Computed values

crystal & system & theory & remark & nuclear quadrupole coupling constant C_Q of ²H [MHz] & asymmetry parameter of the nuclear quadrupole interaction \\
\hline
amorphous In-Ga-Zn oxide (In:Ga:Zn = 3:1:2) & H atom (neighbours In at 1.79 Å (which has 4 O), In at 2.06 Å (5 O); nearest O at 2.52 and 2.55 Å) at interstitial H (charge -1; as H on metal; nearest metals In at 1.8 Å, In at 2.1 Å, Zn at 2.6 Å, Ga at 3.1 Å and In at 3.2 Å) & r²SCAN & such values missed their lab check, which had only other elements; a learned potential made the glass; usually not the lowest form at this charge & 0.055 & 0.30 \\
InGaZnO₄ (amorphous) & H atom (of a hydroxyl; nearest O at 0.990 and 1.62 Å; its O has Zn at 1.98 Å (which has 4 O), In at 2.32 Å (6 O), In at 2.37 Å (7 O)) at interstitial H (charge -1; as a hydroxyl; nearest metals In at 2.6 Å, Zn at 2.6 Å, Ga at 2.7 Å, In at 2.7 Å and In at 2.7 Å) & HSE06 on r2SCAN geometries & such values missed their lab check, which had only other elements; a learned potential made the glass; metals trap two of the electrons, and in HSE06 such forms are almost never as stable as charge +1 & 0.210 & 0.04 \\
amorphous indium zinc oxide with an atomic In:Zn ratio of 1:1 & H atom (of a hydroxyl; nearest O at 0.993 and 1.67 Å; its O has Zn at 2.02 Å (which has 4 O), In at 2.19 Å (6 O)) at interstitial H (charge -1; as a hydroxyl; nearest metals Zn at 2.5 Å, Zn at 2.5 Å, Zn at 2.6 Å, In at 2.6 Å and In at 2.6 Å) & r²SCAN & such values missed their lab check, which had only other elements; a learned potential made the glass; metals trap two of the electrons, and in HSE06 such forms are almost never as stable as charge +1 & 0.206 & 0.03 \\
amorphous mixed oxide of indium, gallium and zinc in the atomic proportions 2:1:1 & H atom (neighbours In at 1.90 Å (which has 5 O), In at 1.98 Å (4 O); nearest O at 2.52 and 2.56 Å) at interstitial H (charge -1; as H on metal; nearest metals In at 1.9 Å, In at 2.0 Å, Ga at 3.2 Å, Ga at 3.3 Å and In at 3.3 Å) & HSE06 on r2SCAN geometries & such values missed their lab check, which had only other elements; a learned potential made the glass; usually not the lowest form at this charge; the sign means little, as η is near 1 & 0.032 & 0.97 \\
amorphous mixed oxide of indium, gallium and zinc in the atomic proportions 3:1:1 & H atom (neighbours Zn at 1.93 Å (which has 3 O), In at 1.94 Å (4 O); nearest O at 2.74 and 2.81 Å) at an O vacancy holding one H (charge +1; as H on metal; the missing O was bonded to 2 In and 2 Zn; nearest metals Zn at 2.0 Å, In at 2.1 Å, In at 2.4 Å, Zn at 2.6 Å and Zn at 3.1 Å) & r²SCAN & such values missed their lab check, which had only other elements; a learned potential made the glass; the sign means little, as η is near 1 & 0.029 & 0.92 \\
amorphous mixed oxide of indium, gallium and zinc in the atomic proportions 4:1:1 & H atom (neighbours In at 1.91 Å (which has 4 O), In at 2.04 Å (6 O); nearest O at 2.58 and 2.59 Å) at interstitial H (charge -1; as H on metal; nearest metals In at 1.9 Å, In at 2.0 Å, Ga at 2.8 Å, In at 3.0 Å and In at 3.1 Å) & r²SCAN & such values missed their lab check, which had only other elements; a learned potential made the glass; usually not the lowest form at this charge & 0.033 & 0.52 \\
amorphous indium zinc oxide with an atomic In:Zn ratio of 2:1 & H atom (of a hydroxyl; nearest O at 0.981 and 2.05 Å; its O has Zn at 2.04 Å (which has 4 O), In at 2.21 Å (6 O), In at 2.27 Å (5 O)) at interstitial H (charge +1; as a hydroxyl; nearest metals Zn at 2.4 Å, Zn at 2.5 Å, In at 2.6 Å, In at 2.7 Å and In at 2.9 Å) & r²SCAN & such values missed their lab check, which had only other elements; a learned potential made the glass & 0.249 & 0.02 \\
amorphous mixed oxide of indium, gallium and zinc in the atomic proportions 2:1:2 & H atom (of a hydroxyl; nearest O at 0.985 and 1.82 Å; its O has Zn at 2.11 Å (which has 4 O), In at 2.28 Å (5 O), In at 2.46 Å (5 O)) at an O vacancy holding two H (charge +2; as one H on metal and a hydroxyl; the missing O was bonded to 1 In, 1 Ga and 2 Zn; nearest metals Zn at 1.8 Å, Zn at 2.0 Å, Ga at 2.2 Å, In at 2.9 Å and Zn at 3.3 Å) & LAK on r2SCAN geometries & such values missed their lab check, which had only other elements; a learned potential made the glass & 0.234 & 0.04 \\
amorphous gallium zinc oxide with an atomic Ga:Zn ratio of 2:1 & H atom (of a hydroxyl; nearest O at 0.983 and 2.01 Å; its O has Ga at 1.94 Å (which has 5 O), Ga at 2.01 Å (5 O)) at interstitial H (charge +1; as a hydroxyl; nearest metals Ga at 2.4 Å, Ga at 2.5 Å, Zn at 2.8 Å, Zn at 2.9 Å and Zn at 3.3 Å) & r²SCAN & such values missed their lab check, which had only other elements; a learned potential made the glass; includes a lasting rearrangement of the glass & 0.241 & 0.07 \\
amorphous In-Ga oxide (In:Ga = 2:1) & H atom (of a hydroxyl; nearest O at 0.967 and 2.19 Å; its O has Ga at 1.92 Å (which has 5 O), In at 2.11 Å (6 O)) at interstitial H (charge -1; as a hydroxyl; nearest metals Ga at 2.4 Å, In at 2.6 Å, In at 2.6 Å, Ga at 2.8 Å and In at 2.9 Å) & HSE06 on r2SCAN geometries & such values missed their lab check, which had only other elements; a learned potential made the glass; metals trap two of the electrons, and in HSE06 such forms are almost never as stable as charge +1 & 0.289 & 0.04 \\
amorphous indium gallium oxide with an atomic In:Ga ratio of 1:1 & H atom (of a hydroxyl; nearest O at 0.980 and 2.09 Å; its O has Ga at 1.89 Å (which has 4 O), In at 2.30 Å (6 O), In at 2.46 Å (5 O)) at interstitial H (charge -1; as a hydroxyl; nearest metals Ga at 2.4 Å, In at 2.6 Å, In at 2.7 Å, Ga at 2.8 Å and Ga at 2.9 Å) & r²SCAN & such values missed their lab check, which had only other elements; a learned potential made the glass; the structure isn't a minimum in HSE06; metals trap two of the electrons, and in HSE06 such forms are almost never as stable as charge +1; includes a lasting rearrangement of the glass & 0.254 & 0.06 \\
Ga₂O₃ (amorphous) & H atom (of a hydroxyl; nearest O at 0.981 and 1.85 Å; its O has Ga at 1.92 Å (which has 4 O), Ga at 2.06 Å (5 O)) at interstitial H (charge -1; as a hydroxyl; nearest metals Ga at 2.4 Å, Ga at 2.5 Å, Ga at 2.5 Å, Ga at 2.6 Å and Ga at 2.9 Å) & HSE06 on r2SCAN geometries & such values missed their lab check, which had only other elements; a learned potential made the glass; metals trap two of the electrons, and in HSE06 such forms are almost never as stable as charge +1 & 0.242 & 0.05 \\
amorphous indium zinc oxide with an atomic In:Zn ratio of 1:3 & H atom (of a hydroxyl; nearest O at 0.974 and 2.11 Å; its O has Zn at 2.08 Å (which has 4 O), Zn at 2.09 Å (4 O), In at 2.32 Å (5 O)) at an O vacancy holding two H (charge +2; as one H on metal and a hydroxyl; the missing O was bonded to 3 In and 1 Zn; nearest metals Zn at 2.1 Å, In at 2.1 Å, In at 2.2 Å, In at 2.7 Å and Zn at 2.8 Å) & HSE06 on r2SCAN geometries & such values missed their lab check, which had only other elements; a learned potential made the glass & 0.268 & 0.05 \\
amorphous indium zinc oxide with an atomic In:Zn ratio of 1:2 & H atom (neighbours Zn at 1.65 Å (which has 3 O), In at 1.86 Å (4 O); nearest O at 2.59 and 2.60 Å) at interstitial H (charge -1; as H on metal; nearest metals Zn at 1.6 Å, In at 1.9 Å, Zn at 2.7 Å, Zn at 2.8 Å and Zn at 2.8 Å) & r²SCAN & such values missed their lab check, which had only other elements; a learned potential made the glass; the structure isn't a minimum in HSE06; usually not the lowest form at this charge & 0.054 & 0.64 \\
amorphous mixed oxide of indium, gallium and zinc in the atomic proportions 1:1:4 & H atom (neighbours Zn at 1.62 Å (which has 3 O), Zn at 1.71 Å (3 O); nearest O at 2.56 and 2.58 Å) at an O vacancy holding two H (charge 0; as two H on metals; the missing O was bonded to 1 In and 3 Zn; nearest metals Zn at 1.9 Å, Zn at 2.1 Å, Zn at 2.3 Å, In at 2.6 Å and Zn at 3.1 Å) & r²SCAN & such values missed their lab check, which had only other elements; a learned potential made the glass & 0.056 & 0.64 \\
amorphous In-Ga-Zn oxide (In:Ga:Zn = 2:2:1) & H atom (neighbours Zn at 1.64 Å (which has 3 O), In at 1.93 Å (5 O); nearest O at 2.63 and 2.75 Å) at interstitial H (charge -1; as H on metal; nearest metals Zn at 1.6 Å, In at 1.9 Å, In at 3.0 Å, Zn at 3.3 Å and Zn at 3.3 Å) & LAK on r2SCAN geometries & such values missed their lab check, which had only other elements; a learned potential made the glass; usually not the lowest form at this charge; includes a lasting rearrangement of the glass & 0.058 & 0.42 \\
amorphous mixed oxide of indium, gallium and zinc in the atomic proportions 1:3:2 & H atom (neighbours Ga at 1.68 Å (which has 3 O), Ga at 1.74 Å (3 O); nearest O at 2.75 and 2.79 Å) at an O vacancy holding two H (charge +2; as one H on metal and a hydroxyl; the missing O was bonded to 2 Ga and 1 Zn; nearest metals Ga at 1.9 Å, Ga at 2.0 Å, Zn at 2.9 Å, Ga at 3.3 Å and Ga at 3.3 Å) & r²SCAN & such values missed their lab check, which had only other elements; a learned potential made the glass & 0.059 & 0.61 \\
amorphous In-Ga-Zn oxide (In:Ga:Zn = 4:2:3) & H atom (neighbours In at 1.83 Å (which has 3 O), In at 2.02 Å (5 O); nearest O at 2.70 and 2.71 Å) at an O vacancy holding one H (charge -1; as H on metal; the missing O was bonded to 2 In and 2 Zn; nearest metals In at 2.1 Å, Zn at 2.2 Å, Zn at 2.3 Å, In at 2.4 Å and In at 2.8 Å) & LAK on r2SCAN geometries & such values missed their lab check, which had only other elements; a learned potential made the glass; it may ionize in a larger cell; metals trap two of the electrons, and in HSE06 such forms are almost never as stable as charge +1 & 0.050 & 0.54 \\
amorphous mixed oxide of indium, gallium and zinc in the atomic proportions 10:1:1 & H atom (of a hydroxyl; nearest O at 1.033 and 1.49 Å; its O has Ga at 1.99 Å (which has 5 O), In at 2.23 Å (4 O), In at 2.33 Å (6 O)) at an O vacancy holding two H (charge +2; as one H on metal and a hydroxyl; the missing O was bonded to 3 In and 1 Zn; nearest metals In at 1.9 Å, In at 2.3 Å, Zn at 2.6 Å, In at 2.8 Å and In at 3.4 Å) & LAK on r2SCAN geometries & such values missed their lab check, which had only other elements; a learned potential made the glass & 0.121 & 0.04 \\
amorphous In-Ga oxide (In:Ga = 1:2) & H atom (of a hydroxyl; nearest O at 0.980 and 1.88 Å; its O has In at 2.13 Å (which has 6 O), In at 2.17 Å (6 O)) at interstitial H (charge +1; as a hydroxyl; nearest metals Ga at 2.4 Å, In at 2.5 Å, Ga at 2.6 Å, In at 2.7 Å and Ga at 2.8 Å) & r²SCAN & such values missed their lab check, which had only other elements; a learned potential made the glass & 0.244 & 0.08 \\
amorphous mixed oxide of indium, gallium and zinc in the atomic proportions 1:1:2 & H atom (neighbours Ga at 1.57 Å (which has 3 O), Zn at 2.10 Å (3 O); nearest O at 2.36 and 2.58 Å) at an O vacancy holding two H (charge 0; as two H on metals; the missing O was bonded to 1 In, 1 Ga and 2 Zn; nearest metals In at 1.9 Å, Zn at 2.4 Å, Zn at 2.4 Å, Ga at 2.7 Å and Zn at 3.4 Å) & r²SCAN & such values missed their lab check, which had only other elements; a learned potential made the glass; includes a lasting rearrangement of the glass & 0.067 & 0.15 \\
amorphous In-Ga-Zn oxide (In:Ga:Zn = 5:1:3) & H atom (of a hydroxyl; nearest O at 1.002 and 1.67 Å; its O has Ga at 1.92 Å (which has 4 O), Zn at 2.04 Å (4 O), In at 2.47 Å (6 O)) at interstitial H (charge +1; as a hydroxyl; nearest metals Zn at 2.2 Å, Ga at 2.4 Å, In at 2.5 Å, In at 2.8 Å and In at 2.9 Å) & LAK on r2SCAN geometries & such values missed their lab check, which had only other elements; a learned potential made the glass & 0.180 & 0.10 \\
amorphous mixed oxide of indium, gallium and zinc in the atomic proportions 2:1:3 & H atom (neighbours Zn at 1.61 Å (which has 3 O), In at 2.11 Å (5 O), In at 2.33 Å (4 O); nearest O at 2.73 and 2.84 Å) at an O vacancy holding one H (charge -1; as H on metal; the missing O was bonded to 2 In and 1 Zn; nearest metals Zn at 1.8 Å, In at 2.1 Å, In at 2.3 Å, In at 3.3 Å and In at 3.4 Å) & HSE06 on r2SCAN geometries & such values missed their lab check, which had only other elements; a learned potential made the glass; metals trap two of the electrons, and in HSE06 such forms are almost never as stable as charge +1; includes a lasting rearrangement of the glass & 0.054 & 0.56 \\